First-principles data

Q: What does optB86b-vdW on r2SCAN geometries give for Re migration by the vacancy mechanism in TiSi2 [Cmcm] (on Ti's site, paired with a vacancy of Ti, axes a < c < b, rich limits set by the pure elements or spontaneous vacancies, ignoring other compounds) (remark: the same calculation in r2SCAN missed its lab check; an upper bound; diffusion in real samples may be far faster)?
A: The activation energy of diffusion with equilibrium vacancies, Ti-rich is 7.12 eV and the activation energy of diffusion with equilibrium vacancies, Si-rich is 5.43 eV.

Q: What does HSE06 + transition-state theory with a kT/h prefactor give for a Si dangling bond (backed by two N and one O) near the interface of Si4O5N2 on Si(001) (1.9 Å into the amorphous Si4O5N2 from interface 1, total charge 0, reaction: Si-F + H2O → Si-OH + HF) (remark: one path at one site in one model; not checked against measurements)?
A: The lg(kf/s⁻¹), ZPE-corrected, at 125 °C is -11.4, the lg(kf/s⁻¹), ZPE-corrected, at 400 °C is -1.3, the base-10 logarithm of the reverse rate constant (s⁻¹) including zero-point energy at 125 °C is -8.1 and the base-10 logarithm of the reverse rate constant (s⁻¹) including zero-point energy at 400 °C is 0.7.

Q: What does r2SCAN+rVV10 give for the clean Pd(100) surface after uptake of 13.2 Cl atoms/nm² (surface unit cell of 1.21 nm²) (remark: a rebuilt layer, which a real surface needn't reach; its electronic state is in doubt; r2SCAN+rVV10's magnetism here may be an artefact)?
A: The mean Bader atomic charge qB of added Cl bonded to 2 neighboring Pd, one or more of them over 0.6 Å higher than the Cl is -0.38 e and the average Cl-Pd bond length for added Cl bonded to 2 Pd (at least one of them more than 0.6 Å above the Cl) is 2.346 angstrom.

Q: What does r2SCAN on r2SCAN+rVV10 geometries give for a C atom (in C4H10GaO3; bonded to 3 H and C; one of 2 alike) of the adsorbed product of the step O-GaEt2* + O3 → O-GaEt(OOOEt)* (earlier: GaEt3 binds at O-H and loses Et as C2H6) on OH-terminated α-cristobalite SiO2(101) bearing 4.9 single Si–OH groups per square nanometer (0.61 nm⁻² coverage) (remark: the product may have lower forms)?
A: The Q_Bader of C (ground state) is 0.04 e, the Bader charge on core-ionised C, counting the hole's positive charge is -1.11 e, the gain in QTAIM electron population of the adsorbate due to the core hole (exaggerates the charge transfer) is 0.05 and the peak-to-peak variation of the initial-state carbon 1s shift among like atoms is 0.18 eV.